orthorhombic La2PdSi3 (space group Pmm2), +3% (001) biaxial strain, out-of-plane dimension fixed by r2SCAN meta-GGA → computed band gap 0.00 eV